| compound | symmetry | theory | result |
|---|---|---|---|
| IrCu2 | P-3m1 | optB88-vdW | density of states within about 0.2 eV of the Fermi level 0.737 states/eV per atom; mean Fermi velocity 4.088 10⁵ m/s; Drude plasma energy (mean over directions) 6.586 eV; Drude plasma energy (in the basal plane) 6.903 eV; Drude plasma energy (along c) 5.900 eV; resistivity times mean free path, ρλ (mean over directions) 7.903 10⁻¹⁶ Ω m² |
| Nb2Pd | P4/nmm | GGA-PBEsol | density of states within about 0.2 eV of the Fermi level 0.825 states/eV per atom; Drude plasma energy (mean over directions) 4.909 eV; Drude plasma energy (in the basal plane) 5.273 eV; Drude plasma energy (along c) 4.083 eV; resistivity times mean free path, ρλ (mean over directions) 9.784 10⁻¹⁶ Ω m²; resistivity times mean free path, ρλ (in the basal plane) 8.439 10⁻¹⁶ Ω m² |